Computed values

We ran r2SCAN+rVV10 on a neutral arsenic antisite on the aluminum site in AlAs2In2P (space group #8) (supercell size: 30 atoms, reference: pure elements) and found that its defect formation energy is 2.55 eV.
When a neutral oxygen-site vacancy (site 1 of 4) in HfNbO8Ti2 (space group #35) (24-atom supercell) is calculated with vdW-DF-C09, the net spin moment of the cell is 1.734 μB and the largest spin moment on one atom is 0.472 μB.
We ran GGA-PBE on the (001) yttrium niobate surface (space group #13) (film 10.5 angstroms in thickness) and found that its ionization energy is 7.24 eV.
When a neutral silicon-site vacancy (next to 4 Co) in Co2NiSi6 (space group #139) (45-atom supercell) is calculated with PBE+rVV10L, the density of states within about 0.4 eV of the Fermi level is 0.282 states/eV per atom.